{"formula": "interstitial N at the Σ9 (221)[11̄0] symmetric tilt grain boundary in CsCl-type NiAl", "case": "one solute atom per 0.74 nm²", "xc": "RPBE", "remark": "not checked against measurements", "E_seg at the most stable site, relative to a bulk NiAl interstitial site (negative = bound) [eV]": -1.21}